Formula & Space group & Theory & Remark & Highest zone-center phonon [cm-1] \\
\hline
ZrPt2NiSi4 & Pm & PET-OMat-S (machine-learned potential) & without LO-TO splitting & 389 \\